Computed values

At the transition-state theory on r2SCAN+rVV10 level, a lone H2S molecule on substrate-free graphene with a C6 ring vacancy whose 6 perimeter carbon sites are occupied by oxygen (remark: not checked against measurements; rough, by a factor of ten or more; no tunnelling) shows a decadic logarithm of the sheet penetration rate (s⁻¹ per opening, from free gas at 1 bar, 25 °C) of -12.7, a log₁₀ of the preexponential factor A in s⁻¹ for crossing the membrane, per opening, from gas at 25 °C and 1 bar of 3.5, a decadic logarithm of the sheet penetration rate (s⁻¹ per opening, from free gas at 1 bar, 400 °C) of -2.7 and a log₁₀ of the preexponential factor A in s⁻¹ for crossing the membrane, per opening, from gas at 400 °C and 1 bar of 4.5. At the transition-state theory on rev-vdW-DF2 on r2SCAN+rVV10 geometries level, a free-standing h-BN monolayer with one N vacancy and one Se atom on its surface (the relaxed defect's two sides differ, and one is called the upper) (remark: not checked against measurements; only between two bound sites, not for getting free; leaving the opening costs more; rough, by a factor of ten or more; no tunnelling) shows a log10 of the rate of crossing the barrier through the sheet in s⁻¹ (from where it lands from above, 25 °C) of -45.7 and a log10 of the rate of crossing the barrier through the sheet in s⁻¹ (from where it lands from above, 400 °C) of -13.4. At the transition-state theory on rev-vdW-DF2 on r2SCAN+rVV10 geometries level, one He atom on free-standing monolayer h-BN with a six-atom hole (one ring) whose 6 rim atoms each carry one H (remark: not checked against measurements; rough, by a factor of ten or more; no tunnelling) shows a decadic logarithm of the sheet penetration rate (s⁻¹ per opening, from free gas at 1 bar, 25 °C) of -1.3 and a decadic logarithm of the sheet penetration rate (s⁻¹ per opening, from free gas at 1 bar, 400 °C) of 3.4. At the transition-state theory on HSE06-D3(BJ) on r2SCAN+rVV10 geometries level, one Ne atom on free-standing pristine monolayer 1H-MoS2 (remark: not checked against measurements; rough, by a factor of ten or more; no tunnelling) shows a decadic logarithm of the sheet penetration rate (s⁻¹ per opening, from free gas at 1 bar, 25 °C) of -138.6 and a decadic logarithm of the sheet penetration rate (s⁻¹ per opening, from free gas at 1 bar, 400 °C) of -58.1. According to transition-state theory on r2SCAN+rVV10, atomic silicon (one atom) on free-standing single-layer graphene with one V_C defect (remark: not checked against measurements; only between two bound sites, not for getting free; rough, by a factor of ten or more; no tunnelling) has a log10 of the rate constant in s⁻¹ for crossing the barrier through the sheet from the landing site at 25 °C of 0.4, a log10 of the prefactor for crossing the barrier through the sheet in s⁻¹ (from where it lands, 25 °C) of 12.6, a log10 of the rate constant in s⁻¹ for crossing the barrier through the sheet from the landing site at 400 °C of 7.3 and a log10 of the prefactor for crossing the barrier through the sheet in s⁻¹ (from where it lands, 400 °C) of 12.7. According to transition-state theory on rev-vdW-DF2 on r2SCAN+rVV10 geometries, one He atom on free-standing monolayer 1H-WSe2 with two Se vacancies, one in each face and as close as they can be (remark: not checked against measurements; bonds of the sheet break open; rough, by a factor of ten or more; no tunnelling) has a decadic logarithm of the sheet penetration rate (s⁻¹ per opening, from free gas at 1 bar, 25 °C) of -63.7 and a decadic logarithm of the sheet penetration rate (s⁻¹ per opening, from free gas at 1 bar, 400 °C) of -24.5. At the transition-state theory on RPBE-D3(0) on r2SCAN+rVV10 geometries level, one F atom on free-standing pristine monolayer h-BN (remark: not checked against measurements; bonds of the sheet break open; the atom probably desorbs more easily than it passes; rough, by a factor of ten or more; no tunnelling) shows a log10 of the rate constant in s⁻¹ for crossing the barrier through the sheet from the landing site at 25 °C of -78.6 and a log10 of the rate constant in s⁻¹ for crossing the barrier through the sheet from the landing site at 400 °C of -27.9. At the transition-state theory on RPBE-D3(0) on r2SCAN+rVV10 geometries level, one P atom on free-standing monolayer h-BN with a single B vacancy (remark: not checked against measurements; only between two bound sites, not for getting free; leaving the opening costs more; rough, by a factor of ten or more; no tunnelling) shows a log10 of the rate constant in s⁻¹ for crossing the barrier through the sheet from the landing site at 25 °C of -61.2 and a log10 of the rate constant in s⁻¹ for crossing the barrier through the sheet from the landing site at 400 °C of -19.9. According to transition-state theory on RPBE-D3(0) on r2SCAN+rVV10 geometries, a single HF molecule on suspended single-layer h-BN containing a one-ring, six-atom vacancy with 6 singly H-terminated edge atoms (remark: not checked against measurements; rough, by a factor of ten or more; no tunnelling) has a decadic logarithm of the sheet penetration rate (s⁻¹ per opening, from free gas at 1 bar, 25 °C) of -2.2 and a decadic logarithm of the sheet penetration rate (s⁻¹ per opening, from free gas at 1 bar, 400 °C) of 1.9. At the transition-state theory on rev-vdW-DF2 on r2SCAN+rVV10 geometries level, one H2O molecule on free-standing pristine monolayer InSe (remark: not checked against measurements; bonds of the sheet break open; rough, by a factor of ten or more; no tunnelling) shows a decadic logarithm of the sheet penetration rate (s⁻¹ per opening, from free gas at 1 bar, 25 °C) of -23.9 and a decadic logarithm of the sheet penetration rate (s⁻¹ per opening, from free gas at 1 bar, 400 °C) of -8.1. At the transition-state theory on rev-vdW-DF2 on r2SCAN+rVV10 geometries level, a single bromine atom on a perfect, unsupported monolayer of hexagonal BN (remark: not checked against measurements; bonds of the sheet break open; the atom probably desorbs more easily than it passes; rough, by a factor of ten or more; no tunnelling) shows a log10 of the rate constant in s⁻¹ for crossing the barrier through the sheet from the landing site at 25 °C of -158.3 and a log10 of the rate constant in s⁻¹ for crossing the barrier through the sheet from the landing site at 400 °C of -63.9. According to transition-state theory on r2SCAN+rVV10, CO2 (one molecule) on hexagonal bilayer SiO2 (free-standing, no defects) (remark: not checked against measurements; rough, by a factor of ten or more; no tunnelling) has a decadic logarithm of the sheet penetration rate (s⁻¹ per opening, from free gas at 1 bar, 25 °C) of -5.3, a log₁₀ of the preexponential factor A in s⁻¹ for crossing the membrane, per opening, from gas at 25 °C and 1 bar of 3.5, a decadic logarithm of the sheet penetration rate (s⁻¹ per opening, from free gas at 1 bar, 400 °C) of 0.2 and a log₁₀ of the preexponential factor A in s⁻¹ for crossing the membrane, per opening, from gas at 400 °C and 1 bar of 4.1.